First-principles data

V_Si near the SiO2/Si0.75Ge0.25(110) interface (Si0.75Ge0.25 pseudomorphic to Si), 0.8 Å into the Si0.75Ge0.25 from interface 1, at a site bonded to 1 O + 3 Si
functional: HISS
remark: one site in one model; includes a wider rearrangement of the stack; a charge may be bound only by the small cell; the same calculation in HSE06 missed its lab check
transition level above valence band of Si0.75Ge0.25 (+1/0): 0.10 eV
transition level above valence band of Si0.75Ge0.25 (0/-1): 0.81 eV

C on Si's site with added H near the interface of pseudomorphic Si0.75Ge0.25 on Si(001), 3.4 Å into the Si0.75Ge0.25 from interface 1
functional: TASK
remark: one site in one model; the same calculation in HSE06 missed its lab check
transition level above valence band of Si0.75Ge0.25 (0/-1): 0.64 eV

interstitial Ge near the interface of HfO2/SiO2 on Si0.75Ge0.25(001) strained to Si, 7.0 Å into the Si0.75Ge0.25 from interface 4, the lower (001) face of Si0.75Ge0.25 against SiO2, bonded to 2 Ge + 4 Si at charge +2, bonded to 3 Si at charge -2
functional: HSE06
remark: one site in one model; this method missed its lab check
transition level above valence band of Si0.75Ge0.25 (0/-1): 0.89 eV
transition level below conduction band of Si0.75Ge0.25 (0/-1): 0.02 eV
transition level above valence band of amorphous HfO2 (0/-1): 4.37 eV
transition level below conduction band of amorphous HfO2 (0/-1): 1.19 eV
transition level above valence band of amorphous SiO2 (0/-1): 4.94 eV
transition level below conduction band of amorphous SiO2 (0/-1): 2.54 eV